First-principles data

- BiAsSe (space group Pnma), (110) surface, 8.7 Å film: mBEEF (remark: doubtful: it includes the strain energy of another functional's geometry) surface energy σ 0.1 J/m2
- Co2Ni3Al2 (space group C2/m), (001) surface, 11.2 Å film: WC (remark: doubtful: it includes the strain energy of another functional's geometry) surface energy σ 3.3 J/m2
- Y<sub>3</sub>Pt (space group Pnma), (100) surface, thickness t = 3.5 Å: r2SCAN surface energy σ 1.2 J/m2
- BaReF6 (space group R-3m), (11-20) surface, 3.7 Å film: SevenNet-0 (machine-learned potential) surface energy σ 0.2 J/m2